Calculated properties

1. TaNbTc2 (Fm-3m): the RPA on a reaction (on r²SCAN's orbitals, with some energies from r²SCAN) (remark: from its rivals) energy released by reactive uptake of N₂ in the random-phase approximation 3.23 eV per molecule